Computed values

Crystal; Space group; Theory; Theoretical VBM–CBM gap [eV]
CaSrTi2O6; P4/mmm; GLLB-SC; 3.96